Within DFT-r2SCAN, ThRu2GeSi (I4mm) is found to have a mean imaginary dielectric constant ε₂ due to interband transitions at wavelengths of 800 to 2500 nm of 15.
Mo4P3 (Pnma) was studied in DFT-r2SCAN, where its mean imaginary dielectric constant ε₂ due to interband transitions at wavelengths of 800 to 2500 nm equals 46.
Within DFT-r2SCAN, P4Pd2Sr (Fddd) is found to have a mean imaginary dielectric constant ε₂ due to interband transitions at wavelengths of 800 to 2500 nm of 17.
YSc5Al6 (Immm) was studied in DFT-r2SCAN, where its mean imaginary dielectric constant ε₂ due to interband transitions at wavelengths of 800 to 2500 nm equals 21.
Within DFT-r2SCAN, InIrSn2 (Cmcm) is found to have a mean imaginary dielectric constant ε₂ due to interband transitions at wavelengths of 800 to 2500 nm of 27.
CuPdScSi2 (I-4m2) was studied in DFT-r2SCAN, where its mean imaginary dielectric constant ε₂ due to interband transitions at wavelengths of 800 to 2500 nm equals 25.
Sc4MgRh2Ga (R-3m) was studied in DFT-r2SCAN, where its mean imaginary dielectric constant ε₂ due to interband transitions at wavelengths of 800 to 2500 nm equals 36.
ZrTiAu4 (P4/mmm) was studied in DFT-r2SCAN, where its mean imaginary dielectric constant ε₂ due to interband transitions at wavelengths of 800 to 2500 nm equals 27.
Within r²SCAN+rVV10, La2Sb4Sn (P-4m2) is found to have a mean imaginary dielectric constant ε₂ due to interband transitions at wavelengths of 800 to 2500 nm of 30.
Within DFT-r2SCAN, AsGe2S3Sc6 (C2/m) is found to have a mean imaginary dielectric constant ε₂ due to interband transitions at wavelengths of 800 to 2500 nm of 9.8.
Ga5Y2 (C2/m) was studied in DFT-r2SCAN, where its mean imaginary dielectric constant ε₂ due to interband transitions at wavelengths of 800 to 2500 nm equals 23.
Ir2PdV2 (P4/mbm) was studied in DFT-r2SCAN, where its mean imaginary dielectric constant ε₂ due to interband transitions at wavelengths of 800 to 2500 nm equals 47.
Within DFT-r2SCAN, As4Cu8Sr (I4/m) is found to have a mean imaginary dielectric constant ε₂ due to interband transitions at wavelengths of 800 to 2500 nm of 16.
Ti4W2C3P3 (C2/c) was studied in DFT-r2SCAN, where its mean imaginary dielectric constant ε₂ due to interband transitions at wavelengths of 800 to 2500 nm equals 35.
Within DFT-r2SCAN, Ag5Ba6In (Immm) is found to have a mean imaginary dielectric constant ε₂ due to interband transitions at wavelengths of 800 to 2500 nm of 22.
Within DFT-r2SCAN, FeMn2Rh (I-4m2) is found to have a mean imaginary dielectric constant ε₂ due to interband transitions at wavelengths of 800 to 2500 nm of 36.